Crystal, System, Method, Remark, Shortest adsorbate-to-substrate Cl–Si bond distance [Å]
atomic Cl adsorbed on Ru/Si-terminated CsCl-type RuSi(110) precovered with 14.4 Si per nm², surface cell area 0.97 nm², rev-vdW-DF2, the surface itself rearranges, 2.11
Cl adatom on Si-terminated tetragonal MoSi2(112) at an initial F coverage of 16.9 nm⁻², surface cell area 1.24 nm², rev-vdW-DF2, "the surface itself rearranges; the layer rearranges into a higher form than its reference, and a lower one may exist; the layer has a lower arrangement that the search missed; may include a further rebuilding of the surface", 2.06